First-principles data

compound, space group, functional, net spin moment [μB/atom]
Mn2TiGe, Fm-3m, r2SCAN, 1.20
CaYSbTe, "P4/mmm, No. 123", r2SCAN, 0.00
SrNb3O6, "P6322, No. 182", r2SCAN, 0.00
Zr3NbAl2, P-3m1, r2SCAN, 0.00
CaY2O4, "Pnma, No. 62", r2SCAN, 0.00
ordered Na0.5Li0.5AlTe2, "I-42m, No. 121", r²SCAN+rVV10, 0.00
Ba2O(O2), "Pbcn, No. 60", r2SCAN, 0.00
Bi16O25, "P1, No. 1", r2SCAN, 0.00
LiBiF6, "P-1, No. 2", HSE06+D3, 0.00
PtCdZn2, "I4/mmm, No. 139", r2SCAN, 0.00
Ba2Sr2O(O2)3, Pmma, r²SCAN+rVV10, 0.00
Pt2ZnAl, "I4/mmm, No. 139", r2SCAN, 0.00
Sr2CoRuO6, "P4/mbm, No. 127", PBEsol, 0.00
Mg16Sn8Ge8AsN31, "P1, No. 1", HSEsol, 0.00
Ni8Ir, "I4/mmm, No. 139", r2SCAN, 0.80
V2W2O11, R-3m, r²SCAN+D4, 0.00